Calculated properties

At the ωB97M-V//ωB97X-D3(BJ) level, gaseous HfMe(NMe2)⁻ (anion of: (dimethylamido)(methyl)hafnium) (remark: more diffuse functions might bind the anion more) shows a ground-state spin multiplicity (2S + 1) of 2. At the r²SCAN-D4/SMD//B3LYP-D4 with 12 explicit outer waters level, the binding of Cl⁻ to [CrCl3(H2O)3] in water to give [CrCl4(H2O)2]⁻ and H2O (remark: the same calculation in ωB97M-V/SMD missed its lab check; the method's mean absolute error on like measurements is 1.9 log units) shows a common logarithm of the equilibrium binding constant at 25 °C of -3.6. According to transition-state theory on r²SCAN+rVV10, the reaction [C2H6N]* + AlMe3 → Me* + [C2H6N]AlMe2 (AlMe3 = trimethylaluminium) at a full inhibitor layer of bis(dimethylamino)dimethylsilane (bound by SiMe2(NMe2)2 → SiC4H12N* + C2H6N*; 1.3 per nm²) on bare W(110) surface (1.48 nm² cell, gas at 10 Pa) (remark: not checked against measurements; from a constrained structure, not a true saddle; with estimated vibrations) has a log10 of the net rate per site in s⁻¹ at 150 °C, ignoring competing reactions of 4.4, a log10 of the net rate per site in s⁻¹ at 250 °C, ignoring competing reactions of 4.4 and a log10 of the net rate per site in s⁻¹ at 350 °C, ignoring competing reactions of 4.3. At the harmonic transition-state theory on optB88-vdW//rev-vdW-DF2 level, dissociation of adsorbed NH3 into NH2* and H* on Al-terminated Al3Ta(110) (remark: the same calculation in rev-vdW-DF2 missed its lab check on barriers) shows a log10(k1/s⁻¹), forward step, T = 200 °C of 1.7, a log10(k1/s⁻¹), forward step, T = 300 °C of 3.5, a log10(k1/s⁻¹), forward step, T = 400 °C of 4.8 and a log10 of the fraction of gas-phase collisions with the surface that lead to reaction at 300 °C of -4.5. According to PBE0-D3(BJ)//ωB97X-D3(BJ), the gas-phase dissociative ionization e⁻ + MgH(NHMe) → MgH + NHMe⁺ (rearranged) + 2 e⁻ (remark: not checked against measurements) has a 0 K thermochemical threshold energy of 9.07 eV. At the G0W0 from r²SCAN + r²SCAN relaxation energies level, N on O's site in ferroelectric LiNbO3 [R3c] (remark: an unsure finite-size correction; the host's gap is unsure; not converged with the cell's size; not checked against measurements) shows a (4+/5+) defect level above the top of the valence band of 1.66 eV. At the transition-state theory on RPBE//r²SCAN+rVV10 level, the reaction PH3(g) → PH2* + H* (dissociative adsorption) at the two atoms of one dimer (bare Ge and bare Ge) on clean Si(001)-2×1, with its top two layers of Ge (2.36 nm² cell) (remark: r2SCAN+rVV10 missed its lab check on barriers) shows a log10(rate/s⁻¹) per free site from the gas at 1 Torr, 400 °C of -2.2, a log10(rate/s⁻¹) per free site from the gas at 1 Torr, 600 °C of -1.1, a log10(rate/s⁻¹) per free site from the gas at 1 Torr, 800 °C of -0.4, a log10(rate/s⁻¹) per free site from the gas at 1 Torr, 1000 °C of 0.1, a log10 of the surface reaction rate constant in s⁻¹, starting from the adsorbed state, at 400 °C of 5.8 and a log10 of the surface reaction rate constant in s⁻¹, starting from the adsorbed state, at 600 °C of 7.3. At the r²SCAN + T-matrix and Boltzmann transport level, Bi on C's site in C [Fd-3m] (charge +1, no free-carrier scattering, 1e20 defects/cm³) (remark: this method missed its lab check on dopants that give free carriers) shows a mode-averaged phonon-defect scattering rate at 4 THz with only the interatomic force constants (IFCs) perturbed of 0.26 ns⁻¹, a mode-averaged phonon-defect scattering rate at 6 THz with only the interatomic force constants (IFCs) perturbed of 1.4 ns⁻¹, a mode-averaged phonon-defect scattering rate at 8 THz with only the interatomic force constants (IFCs) perturbed of 5.0 ns⁻¹, a mode-averaged phonon-defect scattering rate at 12 THz with only the interatomic force constants (IFCs) perturbed of 46 ns⁻¹, a mode-averaged phonon-defect scattering rate at 16 THz with only the interatomic force constants (IFCs) perturbed of 190 ns⁻¹ and a mode-averaged phonon-defect scattering rate at 24 THz with only the interatomic force constants (IFCs) perturbed of 110 ns⁻¹. At the r²SCAN with semicore states level, an O atom (bonded to 1 In and 2 Ga at 1.85 to 2.13 Å) in low-density a-InGaZnO4 model with ρ = 4.75 g·cm⁻³ (defect-free, quenched sample 3) (remark: such values missed their lab check; a learned potential made the glass) shows an oxygen-17 quadrupolar coupling C_Q of 5.11 MHz. According to r²SCAN-D4//ωB97X-D3(BJ), the gas-phase dissociative ionization e⁻ + InFBr → InBr + F⁺ + 2 e⁻ (remark: not checked against measurements) has a 0 K thermochemical threshold energy of 20.48 eV. According to ωB97X-D3(BJ), gaseous SnCl3(OEt)⁺ (doublet, cation of: trichloro(ethoxo)tin) (remark: the ion is at best metastable) has a zero-point energy EZP of 1.969 eV. According to r²SCAN, bulk GaN (P63mc) in which tin occupies 2.78% of the gallium positions (impurity density 1.2×10²¹ cm⁻³) (periodic array of neutral dopants, at the undoped r2SCAN lattice) (remark: not checked against measurements) has a direction-averaged linear strain of the lattice at zero stress of 0.459 %, a lattice strain Δc/c₀ at zero stress of 0.536 %, a fractional change in lattice spacing normal to c if the supercell were relaxed of 0.421 %, a doping-induced linear strain coefficient β (ε = βN) of 3.76 Å³ and a theoretical change in Eg due only to the lattice strain from the dopants of -0.096 eV.